Calculated properties

SiO2 on 4H-SiC(11-20), Si atom (bonded to 1 O at 1.83 Å and 3 C at 1.85 to 1.86 Å; 1.9 Å from the defect's centre; 2.3 Å into the 4H-SiC from the interface) at a C vacancy (charge +1; spin moment 1 μB; 2.2 Å into the 4H-SiC from the interface) in a stack by PBEsol ΔSCF on HSE06 geometries (remark: atoms' shifts narrowly missed their lab check; one small model of the interface; atoms move off their sites; the frozen core made Si's shifts 12% too large in test molecules) => Si 2p core-level shift in the initial-state approximation, with respect to the same atom in the absence of the defect 1.32 eV, final-state term of ΔE<sub>B</sub>(Si 2p) relative to the same atom in the defect-free model 0.05 eV